Calculated properties

Within transition-state theory on optB88-vdW//r2SCAN+rVV10, the reaction LaCp3 → C15H14La* + H* (by C-H scission; LaCp3 = tris(cyclopentadienyl)lanthanum) at a full inhibitor layer of butanethiol (bound by BuSH → C4H9S* + ½ H2; 6.1 per nm²) on pristine W(110) (1.48 nm² supercell, gas pressure 10 Pa) (remark: not checked against measurements; from a constrained structure, not a true saddle; the final products' energy is unknown; the inhibitors move aside, over an unknown barrier; with estimated vibrations) is found to have a log10(net TOF / s⁻¹) at 150 °C, without competing reactions of -83.2, a log10(net TOF / s⁻¹) at 250 °C, without competing reactions of -67.8 and a log10(net TOF / s⁻¹) at 350 °C, without competing reactions of -57.4.
Within rev-vdW-DF2//r2SCAN+rVV10, the reaction MoCl5 → MoCl4* + Cl* at a full inhibitor layer of methanesulfonic acid (bound by MeSO3H → CH3SO3* + ½ H2; 5.6 per nm²), less one molecule per cell, on clean (100)-oriented TiN surface (1.78 nm² of surface per supercell) (remark: not checked against measurements; from a constrained structure, not a true saddle; the adsorbed precursor is ionized, so this holds only at about one per cell) is found to have an activation barrier from the adsorbed state of 0.46 eV.
H2 adsorbed on amorphous SiO2 with 4.1 OH per nm², carrying the product of O-H* + Ru(cymene)(chd) → O-Ru(cymene)(chd·H)* (1.45 nm² cell, gas at 10 Pa) was studied in transition-state theory on HSE06-D3(BJ)//r2SCAN+rVV10 (remark: not checked against measurements; one patch of a glass that a learned potential made; the precursor's own reaction is doubtful; the slab has a lower form), where its log10(equilibrium coverage) of the molecularly adsorbed species at 250 °C, as a fraction of sites and with reactions neglected equals -6.2.
Within rev-vdW-DF2//r2SCAN+rVV10, the reaction O-[C3H9Si]* + InCp → O-In* + [C3H9Si]C5H5 (InCp = (cyclopentadienyl)indium) at a full inhibitor layer of (dimethylamino)trimethylsilane (bound by SiMe3(NMe2) + H* → SiC3H9* + C2H7N; 2.5 per nm²) on amorphous HfO2 film surface with an areal OH density of 6.7/nm² (1.19 nm² of surface per supercell) (remark: not checked against measurements; one patch of a glass that a learned potential made) is found to have a reaction energy from the separated reactants to the adsorbed products of 0.45 eV and a reaction energy from the separated reactants to the separated products of 0.66 eV.